Calculations on Fe5Ge (iron germanide) (P-3m1, No. 164) with r²SCAN, with independent particles yield an optical constant k of the film at 365 nm of 2.80 and a 365 nm refractive index (RI) of the film of 2.64.